Simulation summary

hexagonal ditantalum nitride (P-31m, #162)
functional: r2SCAN meta-GGA
remark: without LO-TO splitting
top zone-centre optical mode: 618 cm-1

C5H3N3 (P2_12_12_1, #19)
functional: r²SCAN+rVV10
remark: without LO-TO splitting
top zone-centre optical mode: 3231 cm-1

Zn3BeS4 (P-43m, #215)
functional: r2SCAN meta-GGA
remark: without LO-TO splitting
top zone-centre optical mode: 490 cm-1

TaW3 (P2/m, #10)
functional: r2SCAN meta-GGA
remark: without LO-TO splitting
top zone-centre optical mode: 210 cm-1

Mo3Te4S2 (P3m1, #156)
functional: r²SCAN+rVV10
remark: has imaginary modes; without LO-TO splitting
top zone-centre optical mode: 425 cm-1

Sr2BiNiO6 (I4/m, #87)
functional: PBEsol+U
remark: without LO-TO splitting
top zone-centre optical mode: 582 cm-1

CuPtRhS4 (Imma)
functional: r2SCAN meta-GGA
remark: without LO-TO splitting
top zone-centre optical mode: 389 cm-1

Cu3PSe2S2 (Pmn2_1, #31)
functional: r2SCAN meta-GGA
remark: without LO-TO splitting
top zone-centre optical mode: 427 cm-1

BaSm2PdO5 (P4/mbm, #127)
functional: r2SCAN meta-GGA
remark: without LO-TO splitting
top zone-centre optical mode: 700 cm-1

Ba2P7I (P21/m)
functional: r²SCAN+rVV10
remark: without LO-TO splitting
top zone-centre optical mode: 474 cm-1

Y2MoO5 (Pnma)
functional: r²SCAN+U
remark: without LO-TO splitting
top zone-centre optical mode: 661 cm-1

Ba3CrNb2O9 (P-3m1)
functional: r²SCAN+U
remark: without LO-TO splitting
top zone-centre optical mode: 717 cm-1

Mg2(O2)F5 (Cmmm, #65)
functional: r2SCAN meta-GGA
remark: has imaginary modes; without LO-TO splitting
top zone-centre optical mode: 1792 cm-1

melilite-type Gd2Be2GeO7
functional: r2SCAN meta-GGA
remark: without LO-TO splitting
top zone-centre optical mode: 966 cm-1

Li2CoCl4 (P2/m, #10)
functional: r²SCAN+U
remark: without LO-TO splitting
top zone-centre optical mode: 355 cm-1

Ba2AuBi (Fm-3m)
functional: r²SCAN+rVV10
remark: without LO-TO splitting
top zone-centre optical mode: 86 cm-1